First-principles data

r²SCAN molecular dynamics gives the recoil ejection of Br from the surface of initially bare Al(110), then modified (added Br: 4.4 per nm²) (kick along the outward normal to the Br atom, which has 1 Br-Al bond to the surface and is outermost, 0.90 nm² cell at 0 K, one trajectory after a recoil of 3.873 eV) a θ of ejected BrAl (from the normal, on clearing the surface) of 5 degrees, a lateral kinetic energy of BrAl as it clears the surface of 0.00 eV, a KE_rot + KE_vib of BrAl as it clears the surface of 0.91 eV, an E_k(slab) when the BrAl gets clear of the surface of 0.22 eV and a max atomic displacement (slab atoms, at the time of BrAl escape) of 0.20 Å.

r²SCAN molecular dynamics gives the recoil ejection of WO from the surface of half-monolayer O on W(110), (2×1) structure with O in threefold-coordinated hollow sites (single trajectory, E_recoil = 10.74 eV, whole-group kick of WO (shared ligands counted) outward along the surface normal, 10 W-W + 2 O-W anchoring bonds, W depth 1.20 Å below the highest atom, 1.13 nm² cell at 0 K) a polar emission angle as the W comes clear of the surface of 28 degrees, a lateral KE of the ejected W as it comes clear of 0.11 eV, a kinetic energy of the substrate when W clears the surface of 0.47 eV and a max. displacement in the slab as the W gets clear of 0.39 Å.

r²SCAN molecular dynamics predicts that the recoil ejection of SiF(OH) from the surface of α-cristobalite SiO2(101) slab with F coverage 4.9 nm⁻² and 0.6 nm⁻² of additional HF (17.18 eV center-of-mass recoil of SiF(OH) along the outward normal, with its Si atom 1.47 Å below the highest atom and 2 Si-O bonds to the substrate, cell area 1.63 nm², T = 0 K, one trajectory) has a θ of ejected SiFO(OH) (from the normal, on clearing the surface) of 38 degrees, a lateral kinetic energy of SiFO(OH) as it clears the surface of 0.49 eV, a KE_rot + KE_vib of SiFO(OH) as it clears the surface of 1.42 eV, an E_k(slab) when the SiFO(OH) gets clear of the surface of 3.64 eV and a max atomic displacement (slab atoms, at the time of SiFO(OH) escape) of 0.71 Å.

r²SCAN molecular dynamics predicts that the recoil ejection of Al from the surface of fluorinated α-Al2O3(0001), with 15.3 bridging F per nm² (kick along the outward normal to the Al atom, which has 6 Al-O bonds to the surface and lies 2.89 Å below the highest atom, 1.37 nm² cell at 0 K, one trajectory after a recoil of 16.96 eV) has a θ of ejected AlF3 (from the normal, on clearing the surface) of 0 degrees, a lateral kinetic energy of AlF3 as it clears the surface of 0.00 eV, a KE_rot + KE_vib of AlF3 as it clears the surface of 0.86 eV, an E_k(slab) when the AlF3 gets clear of the surface of 2.81 eV and a max atomic displacement (slab atoms, at the time of AlF3 escape) of 0.68 Å.

r²SCAN molecular dynamics predicts that the recoil ejection of HfF2 from the surface of fluorinated monoclinic HfO2(001) surface with 7.6 bridging fluorine atoms per square nanometre (outward-normal kick to the whole HfF2 group incl. shared ligands, 4 Hf-O and 2 F-Hf bonds to the surface, Hf 1.13 Å below the highest atom, 1.06 nm² cell, 0 K, one trajectory, 15.49 eV recoil) (remark: may be off, as the trajectory didn't conserve energy well) has a θ of ejected HfF2O (from the normal, on clearing the surface) of 51 degrees, a lateral kinetic energy of HfF2O as it clears the surface of 0.79 eV, a KE_rot + KE_vib of HfF2O as it clears the surface of 0.82 eV, an E_k(slab) when the HfF2O gets clear of the surface of 3.13 eV and a max atomic displacement (slab atoms, at the time of HfF2O escape) of 0.67 Å.